Computed values

HSE06 run on vacancy-ordered double perovskite PdRb2Cl6 finished: theoretical band gap = 2.27 eV